Formula  Symmetry  Case  Functional  Remark  Result
Ag<sub>6</sub>As<sub>2</sub>Sr  P4/mmm  -  PBEsol  -  near-Fermi-level density of states (DOS, window half-width ≈ 0.2 eV) 0.345 states/eV per atom; G<sub>VRH</sub> 26.73 GPa; Hill-averaged Young's modulus 72.22 GPa; elastic modulus C<sub>11</sub> 111.2 GPa; elastic modulus C<sub>12</sub> 49.70 GPa; elastic modulus C<sub>13</sub> 72.87 GPa
SbSc  P6<sub>3</sub>/mmc  initial structure: wurtzite  PBEsol  -  near-Fermi-level density of states (DOS, window half-width ≈ 0.2 eV) 0.124 states/eV per atom; G<sub>VRH</sub> 10.02 GPa; Hill-averaged Young's modulus 28.28 GPa; energy difference ΔE vs. the rock salt (B1) structure 268.0 meV/atom; Poisson's ratio from the Hill-averaged bulk and shear moduli 0.411
BeMgS<sub>6</sub>Zn<sub>4</sub>  Cm  ε_[100] = +2%, uniaxial  HSE06  -  computed band gap E<sub>g</sub> 3.78 eV
eta2-AlCu  -  +2.25% (001) biaxial strain  PBEsol  -  near-Fermi-level density of states (DOS, window half-width ≈ 0.2 eV) 0.213 states/eV per atom; average in-plane stress (σ<sub>xx</sub> + σ<sub>yy</sub>)/2 (tensile > 0) 4.993 GPa
Rh5Zn4Al  P4/mmm  -  HSE06  doubtful: it includes the strain energy of another functional's geometry  ΔH<sub>f</sub> -0.73 eV/atom
Pt<sub>7</sub>Ru<sub>2</sub>  P-31m  -  HSE06  -  elastic modulus C<sub>33</sub> 466.7 GPa; elastic modulus C<sub>44</sub> 94.31 GPa; Poisson's ratio from the Hill-averaged bulk and shear moduli 0.369; isotropic aggregate V<sub>P</sub> 4.526 km s⁻¹; polycrystalline transverse sound velocity 2.062 km s⁻¹; Debye temperature derived from elastic moduli 282.5 K
As<sub>2</sub>Au<sub>2</sub>BaPb  P-3m1  -  PBEsol  -  near-Fermi-level density of states (DOS, window half-width ≈ 0.2 eV) 0.161 states/eV per atom
CdGeMg  F-43m  ε_[111] = +2.25%, uniaxial  HISS  doubtful: the result may have an error that comes from the set-up or the analysis  strain energy 4.728 meV/atom; uniaxial stress (tension positive) 2.879 GPa
HfFe5B2  Immm  -  MS-B86bl  -  magnetic moment per atom 1.25 μB/atom
CaNb<sub>2</sub>S<sub>6</sub>  C2/m  [100] axis strained by -3%, remaining dimensions unchanged  N12-SX  -  computed direct gap E<sub>g</sub>,dir 1.876 eV
As<sub>2</sub>O<sub>8</sub>PbTi  C2/m  +4.5% (010) biaxial strain  HSE06  -  maximum distance from O to its first-shell neighbors 1.886 angstrom; out-of-plane strain ε<sub>⊥</sub> for the (010) orientation -2.133 %
Fe2Pd2Ni3  C2/m  +0.8% biaxial strain in the (001) plane  EAM (force field)  -  strain energy 0.785 meV/atom; average in-plane stress (σ<sub>xx</sub> + σ<sub>yy</sub>)/2 (tensile > 0) 1.242 GPa
Cs2KVBr6  Fm-3m  spins ferromagnetic  MS2  doubtful: the average over energy may be far from the value at the Fermi level itself, and can even change the other way  near-Fermi-level density of states (DOS, window half-width ≈ 0.4 eV) 0.415 states/eV per atom
Al<sub>2</sub>As<sub>3</sub>In<sub>2</sub>N  Amm2  -  optB88-vdW  doubtful: the average over energy may be far from the value at the Fermi level itself, and can even change the other way  near-Fermi-level density of states (DOS, window half-width ≈ 0.2 eV) 0.128 states/eV per atom
HgSSeZn  P3m1  -4.5% (10-10) biaxial strain  rVV10+U  -  volume 24.1 A^3/atom
Rh3VAs4  Pm  -  r2SCAN  -  degree of spin polarisation around E<sub>F</sub> -43.00 %; G<sub>VRH</sub> 67.72 GPa; Hill-averaged Young's modulus 176.8 GPa; largest on-site spin moment 1.417 Bohr magnetons; Poisson's ratio from the Hill-averaged bulk and shear moduli 0.305; isotropic aggregate V<sub>P</sub> 5.264 km s⁻¹
AsNb<sub>3</sub>S<sub>6</sub>  P2<sub>1</sub>/m  -  r2SCAN+D3(BJ)  doubtful: it includes the strain energy of another functional's geometry  ΔH<sub>f</sub> -0.93 eV/atom
Ca<sub>2</sub>GaTe<sub>4</sub>  P2<sub>1</sub>/m  -  r2SCAN  -  computed band gap E<sub>g</sub> 0.00 eV
CoNi<sub>2</sub>Ta  P4/mmm  -  PBEsol  -  Debye temperature derived from elastic moduli 464.6 K
B<sub>4</sub>TaW<sub>3</sub>  Amm2  +2% (100) biaxial strain  PBEsol  -  volume 10.7 A^3/atom
Pb<sub>2</sub>S<sub>3</sub>Se  Pmc2<sub>1</sub>  -  r2SCAN  -  R at 589 nm 37.24 %; refractive index at 589 nm 3.943; extinction coefficient k at 589 nm 0.835; refractive index at 193 nm 1.306; extinction coefficient k at 193 nm 1.942
HfMn<sub>4</sub>Ti<sub>3</sub>  Fmmm  -  PBEsol  doubtful: the average over energy may be far from the value at the Fermi level itself, and can even change the other way  near-Fermi-level density of states (DOS, window half-width ≈ 0.4 eV) 1.187 states/eV per atom
Ag<sub>4</sub>CoCuW<sub>2</sub>  P4/mmm  -  SevenNet-0 (machine-learned potential)  without LO-TO splitting  ω<sub>max</sub>(Γ) 208 1/cm
Cu<sub>3</sub>KP<sub>2</sub>Rb<sub>2</sub>  R-3m  -  r2SCAN  -  optical transition energy (median) 3.934 eV